Formula  Symmetry  System  Method  Remark  E$_{surf}$ [J/m²]
(100) Ti$_2$Ni$_2$Sn surface  P4$_2$/mnm, #136  non-spin-polarized  r2SCAN meta-GGA  -  2.05
(011) Si$_2$TeSe$_3$ surface  C2, #5  -  r2SCAN+rVV10  may be polar  0.64